First-principles data

PBE+D3(BJ) predicts that Cs2Pb2Cl3I3 [Pmmm] has a computed minimum direct band gap of 1.302 eV. PBE+D3(BJ) gives bismuth(III) chloride (BiCl₃) [No. 162] a lowest optical-branch frequency at the BZ center (negative for an imaginary mode) of 24.21 1/cm, a ⟨ε_∞⟩ of 3.959, a directionally averaged long-wavelength refractive index of 1.990 and a refractive index difference n_e − n_o of -0.265.